Compound; Symmetry; Method; Result
BaMg4GeSb2; P4/mmm, No. 123; HSEsol; theoretical band gap 0.64 eV
Mn2CrNbO6; R3, No. 146; r²SCAN+U; "largest atomic moment 4.16 μB; magnetisation 0.00 T; lead of parallel spins over the best other order -40 meV per magnetic atom"